At the r²SCAN level, monoclinic BiInNa2O4 [P2/m] shows an In–O nearest-neighbor distance of 2.21 Å, a Bi–O nearest-neighbor distance of 2.38 Å and a Na–O nearest-neighbor distance of 2.42 Å.
According to r²SCAN, orthorhombic AgAuZn [Imm2] has an Au–Zn nearest-neighbor distance of 2.68 Å and an Ag–Zn nearest-neighbor distance of 2.74 Å.
According to r²SCAN, Sr2Pt4CuSn3 [P-4m2] has a Pt–Sn nearest-neighbor distance of 2.63 Å, a Pt–Cu nearest-neighbor distance of 2.64 Å and a Sr–Pt nearest-neighbor distance of 3.45 Å.
According to r²SCAN, orthorhombic Al2CuSr2 [Immm] has a Cu–Al nearest-neighbor distance of 2.61 Å and a Sr–Al nearest-neighbor distance of 3.35 Å.
According to r²SCAN, tetragonal CoMg2Pd9 [P4/mmm] has a Co–Pd nearest-neighbor distance of 2.71 Å, a nearest-neighbour spacing d(Pd–Pd) of 2.71 Å and a Mg–Pd nearest-neighbor distance of 2.76 Å.
At the r²SCAN+rVV10 level, K4InCl5 [C2/m] shows a K–Cl nearest-neighbor distance of 3.11 Å and an In–Cl nearest-neighbor distance of 3.16 Å.
According to r²SCAN+U, monoclinic BaFe4LuO7 [P2_1] has a Fe–O nearest-neighbor distance of 1.88 Å, a Lu–O nearest-neighbor distance of 2.19 Å and a Ba–O nearest-neighbor distance of 2.72 Å.
At the r²SCAN+U level, tetragonal copper sulphate (CuSO4) [P-42c] shows a S–O nearest-neighbor distance of 1.49 Å and a Cu–O nearest-neighbor distance of 1.96 Å.
At the r²SCAN+U+rVV10 level, monoclinic Cl6RbSnTi [C2] shows a Ti–Cl nearest-neighbor distance of 2.39 Å, a Sn–Cl nearest-neighbor distance of 2.66 Å and a Rb–Cl nearest-neighbor distance of 3.21 Å.
According to r²SCAN+U+rVV10, monoclinic Cl3MoSe [C2/c] has a nearest-neighbour spacing d(Se–Se) of 2.28 Å and a Mo–Cl nearest-neighbor distance of 2.37 Å.
At the r²SCAN level, trigonal C2HfS2Zr3 [P3m1] shows a Hf–C nearest-neighbor distance of 2.29 Å, a Zr–C nearest-neighbor distance of 2.32 Å, a Hf–S nearest-neighbor distance of 2.66 Å and a Zr–S nearest-neighbor distance of 2.68 Å.
According to r²SCAN, SrAg3In2 [P63/mmc] has an Ag–In nearest-neighbor distance of 2.75 Å, a nearest-neighbour spacing d(Ag–Ag) of 3.08 Å and a Sr–In nearest-neighbor distance of 3.51 Å.
At the r²SCAN level, orthorhombic Al2PdSr [Cmcm] shows a Pd–Al nearest-neighbor distance of 2.55 Å and a Sr–Pd nearest-neighbor distance of 3.07 Å.
At the r²SCAN level, orthorhombic BaPdSr2 [Pnna] shows a Sr–Pd nearest-neighbor distance of 3.05 Å and a Ba–Pd nearest-neighbor distance of 3.12 Å.
At the r²SCAN+rVV10 level, trigonal Br9Ca2Cs3Tl [P-3m1] shows a Ca–Br nearest-neighbor distance of 2.82 Å, a Tl–Br nearest-neighbor distance of 2.90 Å and a Cs–Br nearest-neighbor distance of 3.99 Å.
According to r²SCAN+rVV10, cubic GeI8Li6 [Fm-3m] has a Ge–I nearest-neighbor distance of 2.99 Å and a Li–I nearest-neighbor distance of 2.99 Å.